At the r²SCAN level, Fe3CoMn2 (C2/m) (-1.6% biaxial strain in the (001) plane) shows a net magnetic moment μ of 2.15 Bohr magnetons per atom.
According to optPBE-vdW, Mn2Pt3Ni2 (Cm, no. 8) has a net magnetic moment μ of 1.33 Bohr magnetons per atom.
At the r²SCAN level, CoPd4Ga5 (P4/mmm, no. 123) shows a net magnetic moment μ of 0.09 Bohr magnetons per atom.
According to GGA-PBEsol, Mn7Pd9 (I4/mmm, no. 139) (+1.2% (110) biaxial strain) (remark: not the ground state) has a net magnetic moment μ of 1.93 Bohr magnetons per atom.